Computed values

* Br/Mo(110) with 1.2 Br atoms nm⁻² adsorbed on the originally clean surface, surface unit cell of 0.84 nm²: r²SCAN+rVV10 (remark: from a provisional projection) back-bond strength as mean ICOHP before modification, Mo–Mo bonds that stay intact at surface Mo bonding to 1 added Br -2.27 eV, final-state average ICOHP of the unbroken back bonds to Mo of surface Mo atoms having 1 added Br neighbors -2.12 eV